{"compound": "the reaction Ru(C2H5)Cp(CO)2* → Ru(cyclo[CCHCHCHCH])(C2H5)(CO)2* + H* on Ru(10-15)", "method": "optB88-vdW//rev-vdW-DF2", "remark": "the same calculation in rev-vdW-DF2 missed its lab check", "forward activation barrier from the adsorbed reactant [eV]": 0.44, "TS energy vs. gas-phase reactant [eV]": -2.90}
{"compound": "amorphous SiO2 with 4.1 Si-CH3 per nm²", "system": "O atom (in a molecule with no bond to the surface; bonded to H and C; donating an H bond to O) of intact adsorbed hexafluoroacetylacetone (enol), coverage 0.69 per nm²", "method": "PBEsol ΔSCF on r2SCAN+rVV10 geometries", "remark": "its lab check passed, but had no case like this; one small patch, and a learned potential made the glass; at best metastable, as a reacted form is lower", "BE(O 1s) relative to E_vac of the surface prior to adsorption (single-line experimental calibration) [eV]": 539.03, "E_B(O 1s) − E_B(substrate O 1s) [eV]": 1.73}
{"compound": "β-Si3N4(0001) with 6.0 NH2/nm² and 6.0 NH/nm²", "system": "band of the twist of NH2 bonded to Hf and Si (mixed with the rock of NH2 bonded to Hf and Si; 2 modes per cell) at the reacting site after the step N-H* + Hf(OMe)4 → N-Hf(OMe)3* + MeOH, 1.5 nm² cell", "method": "rev-vdW-DF2", "remark": "not checked against measurements; the product may have lower forms", "out-of-plane IR intensity per cell [km/mol]": 9.7}
{"compound": "Al vacancy on Al/Cu-terminated θ-CuAl2(101)", "system": "top atoms shifted to the lowest form found in the cut's own cell", "method": "r2SCAN meta-GGA", "remark": "this method missed its lab check on pure metals' adatoms; its lowest form is Al vacancy plus Al on Cu's site plus Cu on Al's site; this form of the face wouldn't be stable in equilibrium; the path runs obliquely to this direction", "energy barrier to migration parallel to [-1-11] [eV]": 0.71, "ΔE_mig (∥ [-1-11], relative to lowest metastable state on path) [eV]": 0.48, "migration barrier perpendicular to [-1-11] [eV]": 0.71, "migration energy barrier E_m across [-1-11] with respect to the path's lowest metastable configuration [eV]": 0.48}